Relaxed structures from a DFT study of Tl on Si's site at the perfect screw dislocation in Si (Fd-3m)

They can include metastable forms and reference structures, such as a clean host or a free molecule. Learned potentials proposed many of the starting structures, and made any amorphous part.

The defect in the dipole's cell (Si575Tl, net moment 1 μB), relaxed in r2SCAN:
576
Lattice="20.3435 -18.8596 1.9249 19.8426 18.8596 -1.9245 0 0 15.3992" pbc="T T T"
Si 28.89 9.82 -0.95
Si 13.284 8.961 -0.696
Si 26.655 9.079 -0.729
Si 13.28 6.606 -0.63
Si 15.503 9.77 -0.554
Si 24.41 13.013 -0.572
Si 17.764 5.875 -0.462
Si 24.441 5.927 -0.527
Si 19.973 9.039 -0.492
Si 22.194 9.846 -0.532
Si 15.501 12.129 -0.522
Si 22.188 12.204 -0.482
Si 19.982 6.683 -0.449
Si 17.72 12.932 -0.444
Si 17.793 3.521 -0.322
Si 17.697 15.288 -0.312
Si 19.908 16.105 -0.29
Si 13.571 -0.453 0.047
Si 15.736 0.361 -0.032
Si 32.473 0.431 -0.02
Si 39.05 0.386 0.008
Si 19.843 18.456 -0.044
Si 5.593 0.441 0.082
Si 24.658 -3.501 0.389
Si 13.505 -2.811 0.358
Si 5.484 2.784 0.358
Si 34.543 3.507 0.402
Si 26.885 -2.693 0.532
Si 28.745 0.67 0.469
Si 11.319 -3.7 0.644
Si 32.318 2.725 0.559
Si 7.717 3.505 0.607
Si 11.307 -6.018 0.72
Si 7.71 5.879 0.702
Si 29.143 -6.678 0.831
Si 30.014 6.684 0.858
Si 30.022 9.041 0.928
Si 9.054 -6.681 1.047
Si 9.926 6.646 1.048
Si 9.927 9.008 0.967
Si 31.367 -5.926 1.189
Si 27.756 6.044 1.195
Si 12.166 9.742 1.192
Si 25.544 9.858 1.243
Si 31.356 -3.56 1.279
Si 12.205 2.675 1.348
Si 27.74 3.731 1.283
Si 14.412 5.839 1.341
Si 25.543 12.221 1.304
Si 6.762 -2.663 1.38
Si 16.633 6.643 1.438
Si 23.323 6.71 1.407
Si 16.627 8.999 1.387
Si 23.318 9.068 1.376
Si 18.847 9.805 1.432
Si 14.38 12.909 1.392
Si 4.543 -3.484 1.502
Si 33.58 -2.801 1.526
Si 25.568 2.8 1.538
Si 14.427 3.482 1.489
Si 21.105 5.904 1.483
Si 18.839 12.16 1.475
Si 21.056 12.968 1.466
Si 10.286 -0.549 1.603
Si 18.917 2.735 1.636
Si 21.128 3.548 1.614
Si 21.027 15.322 1.606
Si 25.508 0.435 1.84
Si 33.512 -0.453 1.853
Si 16.783 -0.433 1.95
Si 23.34 -0.383 1.915
Si 2.191 0.417 1.907
Si 12.406 0.352 1.882
Si 18.989 0.385 1.898
Si 35.729 0.363 1.936
Si 6.676 -0.339 2.027
Si 19.152 -16.122 2.183
Si 21.365 -15.306 2.203
Si 21.283 -3.539 2.204
Si 16.835 -2.785 2.182
Si 23.495 -2.725 2.249
Si 21.345 -12.951 2.333
Si 19.092 -6.696 2.336
Si 21.311 -5.892 2.345
Si 14.622 -3.587 2.288
Si 35.656 2.709 2.276
Si 4.359 3.574 2.284
Si 16.891 -12.205 2.376
Si 23.565 -12.149 2.407
Si 16.881 -9.85 2.425
Si 23.566 -9.791 2.438
Si 19.102 -9.051 2.381
Si 14.634 -5.941 2.42
Si 14.669 -12.997 2.473
Si 25.792 -6.628 2.508
Si 10.154 -2.772 2.512
Si 12.415 -9.083 2.627
Si 25.786 -8.985 2.574
Si 12.418 -6.736 2.633
Si 28.045 -3.493 2.577
Si 31.153 3.521 2.591
Si 28.03 -5.864 2.695
Si 8.813 2.865 2.654
Si 31.15 5.878 2.715
Si 8.71 0.56 2.932
Si 28.777 0.617 2.918
Si 28.891 9.839 2.908
Si 7.933 -5.863 3.039
Si 11.06 5.843 3.041
Si 32.516 -6.771 3.106
Si 28.9 2.924 3.128
Si 7.945 -3.495 3.156
Si 30.251 -2.766 3.209
Si 11.062 3.478 3.181
Si 13.288 6.62 3.228
Si 26.649 6.749 3.172
Si 13.284 8.978 3.162
Si 26.655 9.098 3.155
Si 24.435 5.938 3.332
Si 15.506 9.775 3.297
Si 22.191 9.84 3.316
Si 15.501 12.132 3.327
Si 24.406 13.003 3.268
Si 34.709 -3.592 3.444
Si 17.758 5.867 3.386
Si 19.977 6.677 3.397
Si 19.971 9.033 3.356
Si 22.186 12.197 3.366
Si 17.719 12.937 3.408
Si 3.393 -2.717 3.484
Si 15.567 2.694 3.471
Si 17.782 3.511 3.524
Si 24.449 3.582 3.457
Si 17.696 15.293 3.54
Si 36.924 -2.787 3.554
Si 22.241 2.77 3.563
Si 19.906 16.107 3.565
Si 26.744 -0.333 3.737
Si 3.24 -0.377 3.82
Si 36.892 -0.433 3.804
Si 15.609 0.353 3.825
Si 22.284 0.419 3.823
Si 39.093 0.386 3.845
Si 19.845 18.457 3.834
Si 13.383 -0.46 3.929
Si 20.097 -0.403 3.852
Si 5.406 0.436 3.898
Si 32.507 0.368 3.876
Si 22.491 -16.093 4.101
Si 18.032 -15.341 4.144
Si 17.954 -3.568 4.123
Si 20.164 -2.754 4.099
Si 30.39 -0.547 4.144
Si 24.639 -3.486 4.238
Si 13.492 -2.803 4.207
Si 5.472 2.794 4.209
Si 18.009 -12.984 4.28
Si 24.687 -12.932 4.334
Si 20.229 -12.178 4.269
Si 20.222 -9.821 4.308
Si 22.445 -9.017 4.348
Si 15.757 -6.721 4.333
Si 22.44 -6.658 4.296
Si 17.976 -5.922 4.255
Si 34.522 3.495 4.262
Si 13.542 -12.227 4.445
Si 15.76 -9.077 4.367
Si 24.663 -5.85 4.389
Si 26.859 -2.666 4.355
Si 32.301 2.692 4.408
Si 26.91 -12.153 4.504
Si 13.541 -9.877 4.507
Si 26.912 -9.797 4.515
Si 11.259 -3.522 4.459
Si 7.657 3.682 4.493
Si 11.266 -5.896 4.557
Si 7.67 6.001 4.566
Si 29.15 -6.689 4.683
Si 30.014 6.673 4.704
Si 29.141 -9.048 4.76
Si 9.931 9.018 4.815
Si 30.018 9.032 4.775
Si 9.05 -6.659 4.907
Si 9.923 6.661 4.891
Si 31.403 -6.026 5.005
Si 27.79 5.926 5.049
Si 31.413 -3.702 5.074
Si 27.792 3.563 5.148
Si 12.164 9.76 5.057
Si 25.525 9.888 5.099
Si 6.77 -2.695 5.201
Si 12.215 2.645 5.226
Si 14.414 5.82 5.191
Si 16.628 8.997 5.237
Si 23.311 9.071 5.229
Si 25.527 12.238 5.162
Si 14.385 12.907 5.247
Si 4.548 -3.5 5.341
Si 14.437 3.461 5.344
Si 21.096 5.908 5.334
Si 16.633 6.637 5.289
Si 23.312 6.714 5.261
Si 18.85 9.803 5.282
Si 18.843 12.161 5.323
Si 21.062 12.971 5.316
Si 33.597 -2.811 5.377
Si 25.572 2.796 5.385
Si 8.689 0.53 5.452
Si 18.907 2.736 5.484
Si 21.117 3.553 5.465
Si 21.036 15.328 5.454
Si 33.663 -0.452 5.706
Si 6.568 -0.372 5.734
Si 18.968 0.385 5.727
Si 25.648 0.447 5.659
Si 16.78 -0.435 5.755
Si 23.436 -0.372 5.757
Si 2.204 0.415 5.808
Si 35.83 0.362 5.778
Si 12.303 0.322 5.876
Si 19.166 -16.124 6.03
Si 21.377 -15.313 6.049
Si 16.827 -2.784 6.024
Si 14.617 -3.592 6.134
Si 21.288 -3.531 6.058
Si 23.501 -2.715 6.107
Si 35.676 2.703 6.115
Si 4.358 3.572 6.14
Si 21.354 -12.957 6.182
Si 16.885 -12.208 6.229
Si 19.101 -9.049 6.233
Si 19.094 -6.694 6.19
Si 21.313 -5.887 6.197
Si 14.663 -13.008 6.332
Si 23.573 -12.156 6.257
Si 16.879 -9.851 6.278
Si 23.566 -9.8 6.287
Si 14.633 -5.945 6.261
Si 25.793 -9.019 6.417
Si 12.409 -6.725 6.435
Si 25.787 -6.657 6.351
Si 28.008 -3.508 6.394
Si 8.821 2.752 6.36
Si 31.121 3.489 6.447
Si 12.407 -9.08 6.45
Si 28.012 -5.875 6.536
Si 10.164 -2.881 6.506
Si 31.134 5.859 6.563
Si 30.362 -0.584 6.657
Si 10.268 -0.576 6.782
Si 28.888 9.826 6.754
Si 7.916 -5.856 6.899
Si 30.257 -2.895 6.915
Si 11.043 5.84 6.882
Si 32.511 -6.748 6.984
Si 7.915 -3.493 7.036
Si 11.03 3.473 7.002
Si 26.644 6.748 6.975
Si 13.289 8.95 7
Si 26.651 9.092 6.978
Si 28.902 2.786 7.066
Si 13.283 6.598 7.068
Si 15.504 9.768 7.146
Si 24.409 13.015 7.133
Si 17.764 5.875 7.24
Si 24.435 5.934 7.176
Si 19.973 9.039 7.21
Si 22.193 9.847 7.17
Si 15.502 12.127 7.178
Si 22.187 12.205 7.22
Si 34.715 -3.598 7.298
Si 3.411 -2.719 7.329
Si 15.583 2.702 7.333
Si 24.448 3.578 7.305
Si 19.982 6.683 7.253
Si 17.72 12.931 7.257
Si 36.923 -2.787 7.41
Si 22.237 2.769 7.405
Si 17.793 3.521 7.381
Si 17.695 15.287 7.391
Si 19.906 16.104 7.413
Si 32.392 0.321 7.576
Si 22.277 0.416 7.637
Si 13.572 -0.452 7.749
Si 3.368 -0.377 7.686
Si 20.075 -0.403 7.685
Si 26.635 -0.377 7.68
Si 36.891 -0.436 7.68
Si 15.738 0.362 7.671
Si 39.073 0.387 7.708
Si 19.84 18.455 7.665
Si 5.593 0.44 7.784
Si 20.156 -2.754 7.947
Si 28.743 0.555 7.906
Si 22.489 -16.092 7.963
Si 18.042 -15.338 7.988
Si 17.944 -3.565 7.971
Si 18.014 -12.984 8.127
Si 20.232 -12.179 8.114
Si 22.437 -6.665 8.144
Si 17.966 -5.921 8.104
Si 24.639 -3.508 8.086
Si 13.506 -2.81 8.059
Si 5.484 2.783 8.058
Si 34.522 3.471 8.095
Si 24.689 -12.932 8.193
Si 20.223 -9.824 8.155
Si 15.752 -9.079 8.217
Si 22.444 -9.022 8.196
Si 15.747 -6.723 8.184
Si 24.659 -5.867 8.234
Si 26.858 -2.7 8.22
Si 32.303 2.648 8.221
Si 13.524 -12.225 8.294
Si 11.32 -3.698 8.345
Si 7.717 3.504 8.306
Si 26.905 -12.134 8.402
Si 13.524 -9.861 8.353
Si 26.908 -9.785 8.392
Si 11.307 -6.016 8.422
Si 7.71 5.877 8.4
Si 29.146 -6.683 8.527
Si 29.144 -9.045 8.61
Si 30.014 6.676 8.555
Si 30.021 9.035 8.627
Si 9.054 -6.677 8.75
Si 9.925 6.644 8.746
Si 9.925 9.006 8.664
Si 31.371 -5.939 8.859
Si 31.37 -3.577 8.932
Si 27.761 6.014 8.878
Si 12.166 9.736 8.88
Si 12.204 2.676 9.048
Si 27.752 3.696 8.954
Si 14.411 5.84 9.044
Si 25.543 9.859 8.951
Si 25.543 12.222 9.009
Si 6.761 -2.662 9.081
Si 16.632 6.643 9.139
Si 23.323 6.711 9.112
Si 16.625 8.999 9.089
Si 23.317 9.069 9.079
Si 18.845 9.805 9.134
Si 14.375 12.906 9.091
Si 4.542 -3.483 9.205
Si 33.587 -2.811 9.221
Si 25.569 2.795 9.23
Si 14.426 3.483 9.191
Si 21.105 5.904 9.186
Si 18.836 12.161 9.177
Si 21.054 12.968 9.168
Si 10.286 -0.548 9.303
Si 18.918 2.735 9.34
Si 21.129 3.548 9.32
Si 21.025 15.322 9.308
Si 33.515 -0.461 9.497
Si 25.497 0.433 9.532
Si 23.333 -0.383 9.614
Si 2.189 0.415 9.613
Si 12.406 0.353 9.582
Si 18.991 0.385 9.607
Si 35.724 0.358 9.601
Si 16.785 -0.433 9.656
Si 6.675 -0.339 9.73
Si 19.159 -16.122 9.883
Si 21.369 -15.306 9.903
Si 21.281 -3.541 9.905
Si 16.835 -2.785 9.885
Si 21.347 -12.952 10.033
Si 19.089 -6.701 10.036
Si 21.307 -5.896 10.044
Si 14.622 -3.588 9.99
Si 23.492 -2.726 9.95
Si 35.655 2.701 9.969
Si 4.359 3.571 9.984
Si 16.88 -12.22 10.075
Si 23.565 -12.151 10.106
Si 16.875 -9.861 10.125
Si 23.564 -9.794 10.137
Si 19.097 -9.058 10.08
Si 14.633 -5.942 10.12
Si 14.656 -13.025 10.169
Si 25.788 -6.637 10.204
Si 10.154 -2.77 10.213
Si 12.414 -9.087 10.327
Si 25.784 -8.991 10.272
Si 12.418 -6.739 10.333
Si 28.035 -3.511 10.255
Si 31.154 3.486 10.265
Si 28.024 -5.876 10.388
Si 28.776 0.574 10.376
Si 8.812 2.866 10.354
Si 31.151 5.851 10.404
Si 8.71 0.561 10.632
Si 28.893 9.833 10.607
Si 7.933 -5.861 10.741
Si 11.059 5.846 10.741
Si 32.515 -6.781 10.786
Si 30.259 -2.824 10.844
Si 28.912 2.86 10.784
Si 7.946 -3.493 10.858
Si 11.061 3.48 10.881
Si 13.284 6.628 10.928
Si 26.664 6.72 10.867
Si 13.278 8.989 10.862
Si 26.663 9.078 10.852
Si 24.442 5.933 11.032
Si 15.503 9.777 10.997
Si 22.19 9.84 11.017
Si 15.494 12.134 11.028
Si 24.406 13.004 10.97
Si 17.757 5.868 11.087
Si 19.977 6.677 11.099
Si 19.97 9.033 11.057
Si 22.185 12.197 11.067
Si 17.713 12.939 11.108
Si 34.697 -3.595 11.151
Si 3.391 -2.716 11.186
Si 15.566 2.696 11.173
Si 17.782 3.512 11.226
Si 24.462 3.577 11.157
Si 17.688 15.295 11.242
Si 36.911 -2.79 11.256
Si 22.252 2.767 11.264
Si 19.899 16.107 11.266
Si 26.788 -0.346 11.39
Si 30.396 -0.571 11.527
Si 3.239 -0.377 11.525
Si 36.85 -0.437 11.5
Si 15.608 0.354 11.529
Si 22.304 0.416 11.534
Si 32.507 0.362 11.512
Si 39.064 0.381 11.548
Si 19.827 18.457 11.534
Si 13.382 -0.46 11.63
Si 20.111 -0.402 11.56
Si 5.405 0.436 11.601
Si 22.491 -16.096 11.803
Si 18.029 -15.345 11.841
Si 17.956 -3.57 11.824
Si 20.168 -2.754 11.802
Si 24.648 -3.492 11.933
Si 13.492 -2.803 11.908
Si 5.471 2.794 11.91
Si 18.006 -12.988 11.978
Si 24.685 -12.936 12.034
Si 20.226 -12.181 11.967
Si 20.22 -9.824 12.007
Si 22.442 -9.021 12.047
Si 15.757 -6.725 12.032
Si 22.438 -6.661 11.993
Si 17.976 -5.924 11.955
Si 26.873 -2.677 12.048
Si 34.513 3.487 11.955
Si 13.538 -12.239 12.14
Si 15.758 -9.082 12.066
Si 24.661 -5.857 12.085
Si 32.291 2.677 12.099
Si 26.909 -12.157 12.203
Si 13.539 -9.886 12.204
Si 26.908 -9.804 12.214
Si 11.259 -3.524 12.159
Si 7.657 3.683 12.194
Si 11.266 -5.898 12.257
Si 7.669 6.002 12.267
Si 29.144 -6.698 12.379
Si 30.022 6.657 12.397
Si 29.138 -9.054 12.458
Si 9.928 9.022 12.517
Si 30.02 9.02 12.471
Si 9.05 -6.664 12.606
Si 9.922 6.664 12.592
Si 31.404 -6.049 12.684
Si 27.809 5.882 12.742
Si 31.396 -3.739 12.754
Si 27.821 3.504 12.842
Si 12.158 9.774 12.761
Si 25.53 9.878 12.793
Si 6.771 -2.694 12.901
Si 12.214 2.646 12.925
Si 14.41 5.827 12.891
Si 16.626 8.998 12.937
Si 23.313 9.068 12.927
Si 25.53 12.231 12.858
Si 14.377 12.91 12.949
Si 4.548 -3.5 13.041
Si 14.434 3.465 13.044
Si 21.099 5.906 13.033
Si 16.631 6.639 12.989
Si 23.317 6.71 12.96
Si 18.848 9.805 12.981
Si 18.841 12.162 13.022
Si 21.06 12.972 13.015
Si 33.567 -2.821 13.083
Si 25.589 2.786 13.083
Si 8.69 0.531 13.152
Si 18.911 2.736 13.183
Si 21.123 3.551 13.163
Si 21.036 15.329 13.152
Si 33.578 -0.459 13.409
Si 6.57 -0.371 13.434
Si 18.973 0.384 13.428
Si 25.726 0.443 13.352
Si 16.783 -0.436 13.455
Si 23.491 -0.373 13.46
Si 2.192 0.415 13.508
Si 35.774 0.357 13.486
Si 12.301 0.322 13.575
Si 19.157 -16.128 13.729
Si 21.37 -15.32 13.749
Si 16.828 -2.786 13.724
Si 14.617 -3.593 13.833
Si 21.299 -3.529 13.758
Si 23.519 -2.717 13.807
Si 35.661 2.704 13.816
Si 4.355 3.571 13.84
Si 21.347 -12.965 13.88
Si 16.881 -12.211 13.927
Si 19.1 -9.05 13.932
Si 19.097 -6.693 13.89
Si 21.318 -5.886 13.897
Si 14.659 -13.014 14.029
Si 23.566 -12.166 13.956
Si 16.878 -9.854 13.977
Si 23.557 -9.812 13.986
Si 25.768 -6.684 14.047
Si 14.633 -5.947 13.96
Si 12.408 -9.085 14.147
Si 25.781 -9.039 14.117
Si 12.409 -6.729 14.133
Si 27.988 -3.562 14.098
Si 8.822 2.753 14.06
Si 27.987 -5.911 14.233
Si 10.164 -2.882 14.205
Tl 30.21 -0.568 14.152
Si 31.126 3.493 14.156
Si 31.137 5.861 14.266
Si 10.267 -0.577 14.481
Si 7.917 -5.859 14.597
Si 30.24 -3.069 14.629
Si 11.042 5.842 14.582
Si 32.498 -6.731 14.692
Si 7.916 -3.495 14.735
Si 11.03 3.475 14.703
Si 26.655 6.73 14.665
Si 28.909 2.815 14.827
Si 34.701 -3.594 14.999
Si 3.41 -2.718 15.027
Si 15.583 2.702 15.03
Si 24.457 3.571 15.001
Si 36.911 -2.786 15.112
Si 22.244 2.766 15.103
Si 22.3 0.412 15.329
Si 3.368 -0.375 15.381
Si 20.09 -0.403 15.38
Si 26.708 -0.363 15.411
Si 36.856 -0.436 15.384
Si 20.161 -2.753 15.644
Si 22.485 -16.092 15.663
Si 18.033 -15.342 15.686
Si 17.948 -3.564 15.669
Si 18.01 -12.985 15.825
Si 20.229 -12.181 15.812
Si 22.442 -6.662 15.845
Si 17.969 -5.919 15.803
Si 24.687 -12.933 15.894
Si 20.223 -9.824 15.855
Si 15.754 -9.077 15.916
Si 22.445 -9.021 15.895
Si 15.749 -6.721 15.883
Si 24.666 -5.864 15.933
Si 13.527 -12.221 15.994
Si 26.904 -12.135 16.103
Si 13.525 -9.858 16.052
Si 26.907 -9.785 16.094
Si 29.144 -9.041 16.314
